DFT results

[PBEsol on r2SCAN geometries] amorphous Al2O3 between TaN(001) electrodes with 4.8 more O per nm², model's only Al atom bonded to five O and one N in the amorphous Al2O3 in a stack (remark: atoms' shifts narrowly missed their lab check; one small model of the interface; the stack has a lower, rebuilt form; the shift's zero is unsure by a few tenths of an eV; the frozen core made Al's shifts 12% off in test molecules): initial-state Al 2p binding-energy shift (relative to the mean line 3 to 5.5 Å from the metal in the amorphous Al2O3) = 0.09 eV
[PBEsol on HSE06 geometries] Al2O3 on Si(001) with an interfacial SiO2 layer, model's only Al atom bonded to six O in the amorphous Al2O3 in a stack (remark: atoms' shifts narrowly missed their lab check; one small model of the interface; the frozen core made Al's shifts 12% off in test molecules): initial-state XPS shift of the Al 2p line relative to its mean position within the amorphous Al2O3 = 0.30 eV